Simulation summary

Crystal	Space group	Case	Functional	Remark	Formation energy E<sub>f</sub> [eV]
InSc<sub>2</sub>N<sub>3</sub>	Pmmm, orthorhombic	neutral vacancy on the N sublattice (site 4 of 4), 48-atom supercell, referenced to the pure elements	DFT (LDA)	doubtful: it includes the strain energy of another functional's geometry	4.39